DFT results

formula, symmetry, theory, remark, energy of mixing from CdO and MgO in the P63mc structure [meV/atom]
ordered Mg0.25Cd0.75O, P3m1, SevenNet-0 (machine-learned potential), doubtful: the cell and its end members may not have kept one structure, 28.95
ordered Mg0.5Cd0.5O, P3m1, SevenNet-0 (machine-learned potential), doubtful: the cell and its end members may not have kept one structure, 38.83